First-principles data

We ran r²SCAN on the recoil ejection of F from the surface of Mo(110), with half a layer of O in threefold hollows (2×1), then modified (added F: 7.2 per nm²) (kick along the outward normal to the F atom, which has 3 F-Mo bonds to the surface and lies 0.02 Å below the highest atom, 1.12 nm² cell at 0 K) and found that its mean d_F-Mo to the surface prior to the kick is 2.20 angstrom, its Bader effective charge of the struck fluorine atom before momentum transfer is -0.64 e and its average Bader charge on the bonded Mo neighbours prior to recoil is 0.71 e.